- Ca2Au2AsBi (P3m1, No. 156): OFR2 volume 23.4 Å³/atom
- ordered HfS1.5Se0.5 (C2/m, No. 12): rVV10 volume 24.1 Å³/atom
- Be2RbF5 (C2, No. 5), shear strain of +3% between the [010] and [100] directions: hybrid DFT (HSE06) calculated smallest direct gap 9.618 eV
- Mg2Sc2Cu (I4/mmm), -0.5% uniaxial strain along [100]: r²SCAN+rVV10 density of states within about 0.2 eV of the Fermi level 0.645 states/eV per atom
- ilmenite TiSnO3: hybrid DFT (HSE06) volume 16.5 Å³/atom
- Ba4PbO5 (I4): r²SCAN+rVV10 (remark: doubtful: it includes the strain energy of another functional's geometry) formation energy -2.58 eV/atom
- SnHgAgCuS4 (I-4, No. 82): PBEsol+D3(BJ) volume 21.7 Å³/atom
- Sn2CuSrSi (I4mm, No. 107): MS1 density of states within about 0.2 eV of the Fermi level 0.211 states/eV per atom
- In2Ni3Ge (P6/mmm, No. 191): hybrid DFT (HSE06) density of states within about 0.2 eV of the Fermi level 0.383 states/eV per atom
- Cu3Ir2Pt (P-6m2, No. 187), biaxial ε_∥ = +1.5%, (0001) plane: optB88-vdW volume 14.0 Å³/atom
- InCu2Pd3 (P-6m2, No. 187): hybrid DFT (HSE06) (remark: doubtful: it includes the strain energy of another functional's geometry) formation energy 0.04 eV/atom
- CoFeTaSi (F-43m, No. 216): r²SCAN+rVV10 net magnetic moment 0.50 μB/atom
- InSb2S (P-1, No. 2): rVV10 calculated band gap 0.00 eV
- Mo7Ta (I4/mmm, No. 139): PET-OMat-S (machine-learned potential) bulk modulus 242 GPa
- Si7C (Pmm2, No. 25), uniaxial strain ∥ [010]: -2.4%: mBEEF volume 16.8 Å³/atom
- SrTiCl6 (R-3m): DFT (r2SCAN) volume 32.7 Å³/atom
- Be7HgS5Se3 (P3m1, No. 156): hybrid DFT (HSE06) formation energy -0.91 eV/atom
- MgP2 (Pna21, No. 33): DFT (r2SCAN) lowest optical phonon at the zone centre (negative if imaginary) 67.84 cm⁻¹, mean electronic relative permittivity 6.788, long-wavelength refractive index (mean over directions) 2.605
- YGeNO2 (Imma, No. 74): DFT (PBEsol) lowest optical phonon at the zone centre (negative if imaginary) -54.42 cm⁻¹, mean electronic relative permittivity 6.241, long-wavelength refractive index (mean over directions) 2.498
- Zr2CO (P4/mmm, No. 123): rev-vdW-DF2 lowest optical phonon at the zone centre (negative if imaginary) 184.2 cm⁻¹
- Zr4CN3 (P2/m, No. 10): DFT (r2SCAN) phonon-limited resistivity at 300 K 27.1 μΩ cm
- B3PAsSb (P3m1): DFT (PBEsol) hole mass (harmonic mean over directions) 0.267 m_e, shear modulus (Hill average) 114.3 GPa, Young's modulus (Hill average) 266.4 GPa, elastic constant C11 292.4 GPa, elastic constant C12 55.67 GPa
- Zr3SSeTe4 (P3m1, No. 156), biaxial ε_∥ = -1%, (0001) plane: EV93 density of states within about 0.2 eV of the Fermi level 0.208 states/eV per atom
- NiNb5 (Cmmm, No. 65), +2% biaxial strain in (001), no Poisson relaxation: DFT (r2SCAN) mean distance to the nearest neighbour 2.760 Å, shortest distance from Ni to its first shell of neighbours 2.758 Å, longest distance from Ni to its first shell of neighbours 3.303 Å
- PbSnSe4O12 (P-1, No. 2): WC formation energy -0.70 eV/atom
- In4Sb3Se (Pmm2, No. 25): DFT (r2SCAN) formation energy -0.15 eV/atom
- CaIn2Se4 (I422): DFT (r2SCAN) mean electronic relative permittivity 6.568, long-wavelength refractive index (mean over directions) 2.563, birefringence (extraordinary less ordinary index) 0.366
- MoV2TiN4 (P3m1, No. 156): DFT (PBEsol) (remark: without LO-TO splitting) highest zone-center phonon frequency 655 cm-1
- HfY3O (Pm-3m, No. 221): LAK formation energy -1.08 eV/atom
- BeMg3SeTe3 (P3m1): DFT (PBEsol) lowest optical phonon at the zone centre (negative if imaginary) 29.67 cm⁻¹, mean electronic relative permittivity 5.924, long-wavelength refractive index (mean over directions) 2.434
- In4As3Sb (R3m): rev-vdW-DF2 (remark: without LO-TO splitting) highest zone-center phonon frequency 205 cm-1
- NbNiSn (F-43m): hybrid DFT (HSE06) elastic constant C44 71.57 GPa, Poisson's ratio (Hill average) 0.302, longitudinal speed of sound in a polycrystal 5.491 km/s, transverse speed of sound in a polycrystal 2.922 km/s, elastic Debye temperature 374.2 K